formula, space group, system, theory, remark, result, measured
Au3PdSn3, "R-3, no. 148", -, DFT (PBEsol), -, energy of formation -0.16 eV per atom, -
Y3Ir2AgIn3, P-62m, at 4 GPa, PET-OMat-S (machine-learned potential), -, volume 21.2 Å³ per atom, -
In2NiO6Sn, "R3, no. 146", -, DFT (r2SCAN), -, mean electron mass 0.23 electron masses, -
cobalt metaborate, "C2/c, no. 15", 90° magnetic spiral, DFT-LDA, -, computed band gap 0.00 eV, -
Sn2SiSSe5, P3m1, on the lattice of Sn2GeSSe5, r2SCAN+rVV10, -, elastic constant C33 26.28 GPa; elastic constant C44 9.77 GPa; Poisson's ratio (Hill average) 0.243, -
2H delafossite CuO2Y, -, ε_biax = -4.5% in the (0001) plane, LDA (VWN), -, mean electron mass 0.65 electron masses, -
Fe2Pt3Ni2, I4mm, -, PET-OMat-S (machine-learned potential), -, bulk modulus 98 GPa, -
PdY8, "P-62m, no. 189", ε_biax = -0.8% in the (0001) plane, DFT-LDA, -, density of states within about 0.2 eV of the Fermi level 1.316 states/eV per atom, -
Pb2Mo2NO5, P4/mmm, -, DFT (PBEsol), -, density of states within about 0.2 eV of the Fermi level 0.264 states/eV per atom; shear modulus (Hill average) 71.69 GPa; Young's modulus (Hill average) 193.0 GPa; elastic constant C11 360.2 GPa; elastic constant C12 151.4 GPa; elastic constant C13 128.4 GPa, -
ordered Hf0.5Zr0.5N, "P-6m2, no. 187", initial space group P3m1, vdW-DF2, doubtful: it includes the strain energy of another functional's geometry, energy of formation -1.79 eV per atom, -
S4Se2VW2, "P3m1, no. 156", AFM stacking of FM (0001) layers, rev-vdW-DF2, -, volume 19.1 Å³ per atom, -
krypton, "Im-3m, no. 229", at a pressure of 2 GPa, optB86b-vdW, -, mean electron mass 0.40 electron masses, "Kr (solid, Fm-3m) at ambient pressure: electron mass = 0.5 m_e (from Wannier series of methyl iodide impurity, impurity absorption spectra)"
O6V2Y, "C2/m, no. 12", -, DFT (PBEsol), -, energy of formation -2.74 eV per atom, -
Mo2S2Se4W, "Cm, no. 8", -, PET-OMAD-S+D3(BJ) (machine-learned potential), -, shear modulus (Hill average) 47.59 GPa; Young's modulus (Hill average) 117.5 GPa; Poisson's ratio (Hill average) 0.235, -
Ag3CoNi12, "P4/mmm, no. 123", -, DFT (PBEsol), -, net moment 0.52 μB per atom, -
CuAu-ordered GaP0.5As0.5, "P-4m2, no. 115", ε_biax = -1% in the (001) plane, WC, -, "energy relative to the unstrained cell 1.730 meV/atom; mean in-plane stress, positive in tension -1.289 GPa", -